Calculations on a neutral vanadium monovacancy (v_V) in B19 VPt (V-rich conditions) with r²SCAN yield an E_f of 2.7 eV.